First-principles data

* Fe8Pt2NiPd intermetallic in C2/m: r2SCAN (remark: doubtful: it includes the strain energy of another functional's geometry) formation energy referenced to the Cmmm phases of Fe4PtNi and Fe4PtPd 9.400 meV per atom